| Formula | Method | Remark | Adatom adsorption energy E_ads (gas-phase atom as zero, negative if bound) [eV] |
|---|---|---|---|
| a single Zr adatom on Au(111) | RPBE | the same calculation in r2SCAN+rVV10 missed its lab check on metal adatoms; the adatom is metastable, as it's lower once it enters or rearranges the surface | -4.215 |
| Nb adatom on Mo(100) | RPBE | the same calculation in r2SCAN+rVV10 missed its lab check on metal adatoms | -6.570 |
| Sb adatom on single-layer 1T-PtS2 | rev-vdW-DF2 | not checked against measurements; functionals disagree on its spin | -0.865 |
| isolated W adatom on Al(111) under 1.5% biaxial tensile strain | r²SCAN+rVV10 | this method missed its lab check on metal adatoms | -3.800 |
| Ti adatom on W(100) | r²SCAN+rVV10 | this method missed its lab check on metal adatoms; the program warned about an electronic state; the slab's magnetism may be an artefact | -5.545 |
| a single P adatom on Pt(100) | RPBE | not checked against measurements | -5.988 |
| a single Au adatom on Ir(111) under 3% of biaxial compression | DFT-PBEsol | the same calculation in r2SCAN+rVV10 missed its lab check on metal adatoms | -3.201 |
| isolated Ti adatom on Cu(100) under 3% biaxial tensile strain | RPBE | the same calculation in r2SCAN+rVV10 missed its lab check on metal adatoms | -3.161 |